Simulation summary

- amorphous SiO2 surface with a coverage of 4.1 OH/nm², etch step (*O)2SiF2 + CH3F(g) → (*O)SiF3 + *OCH3 (CH3F breaking the Si-O back bond; once the site has reacted with 1 HF), at the Si atom initially bonded to two F (1.57, 1.58 Å) and two O (1.60, 1.61 Å), 1.61 Å bond cleaved, 1.45 nm² surface cell: RPBE//r2SCAN+rVV10 (remark: not checked against measurements; one patch of a glass that a learned potential made; one site of one small amorphous model; the surface is metastable, as it has a lower form) pre-reaction adsorption energy (negative = favorable) 0.06 eV, product energy relative to the separated reactants -0.11 eV, reaction energy E_rxn of product formation at the best site located, referenced to infinitely separated reactants -0.12 eV
- otherwise H-covered Si(001)-2×1 with unrebonded SB steps, reaction SiHCl3(g) → SiCl3* + H* (dissociative adsorption) at two neighbouring atoms of a step's edge (bare Si and bare Si), 4.73 nm² cell: HSE06-D3(BJ)//r2SCAN+rVV10 (remark: not checked against measurements) adsorption energy prior to reaction, negative for binding -0.57 eV, reaction energy from separated reactants to product -2.46 eV